Cu_5/1T-SnS2 (monolayer) (lowest total energy among the structures sampled, no cluster-surface reaction) was studied in PBEsol (remark: the same calculation in r2SCAN+rVV10 missed its lab check; a much lower form may have been missed; rests on an intact structure that is metastable against reacting with the surface), where its fragmentation energy, N → 3 + 2 atoms, both fragments adsorbed equals 0.53 eV.

Ir5 cluster adsorbed on monolayer WSe2 (lowest total energy among the structures sampled, no cluster-surface reaction) was studied in rev-vdW-DF2 (remark: the same calculation in r2SCAN+rVV10 missed its lab check; rests on an intact structure that is metastable against reacting with the surface), where its fragmentation energy, N → 3 + 2 atoms, both fragments adsorbed equals 4.48 eV.

Within rev-vdW-DF2, a 5-atom Ru cluster on α-cristobalite SiO2(101) with 4.9 NH2 per nm² (lowest form found, unreacted with the surface) (remark: the same calculation in r2SCAN+rVV10 missed its lab check; may include a change of the surface itself; rests on an intact structure that is metastable against reacting with the surface; the surface is metastable, as it has a lower form) is found to have a fragmentation energy, N → 3 + 2 atoms, both fragments adsorbed of 4.59 eV.

a 5-atom Ru cluster on monolayer MoSe2 (lowest form found, unreacted with the surface) was studied in rev-vdW-DF2 (remark: the same calculation in r2SCAN+rVV10 missed its lab check; rests on an intact structure that is metastable against reacting with the surface), where its fragmentation energy, N → 3 + 2 atoms, both fragments adsorbed equals 3.75 eV.

Within r²SCAN+rVV10, Cu_5/1T-PtSe2 (monolayer) (lowest total energy among the structures sampled, no cluster-surface reaction) (remark: this method missed its lab check; rests on an intact structure that is metastable against reacting with the surface; the flat form isn't level) is found to have a fragmentation energy, N → 3 + 2 atoms, both fragments adsorbed of 1.60 eV.

a supported cluster of 5 platinum atoms on bare β-Mo2N(001) (lowest total energy among the structures sampled, no cluster-surface reaction) was studied in RPBE (remark: the same calculation in r2SCAN+rVV10 missed its lab check; rests on an intact structure that is metastable against reacting with the surface; a cluster changed between flat and heaped in this method), where its fragmentation energy, N → 3 + 2 atoms, both fragments adsorbed equals 1.88 eV.

Mo5 cluster adsorbed on monolayer MoTe2 (lowest total energy among the structures sampled, no cluster-surface reaction) was studied in r²SCAN+rVV10 (remark: this method missed its lab check; rests on an intact structure that is metastable against reacting with the surface), where its fragmentation energy, N → 3 + 2 atoms, both fragments adsorbed equals 4.04 eV.

Within PBEsol, W_5 on clean TiC(100) (lowest total energy among the structures sampled, no cluster-surface reaction) (remark: the same calculation in r2SCAN+rVV10 missed its lab check; rests on an intact structure that is metastable against reacting with the surface) is found to have a fragmentation energy, N → 3 + 2 atoms, both fragments adsorbed of 3.72 eV.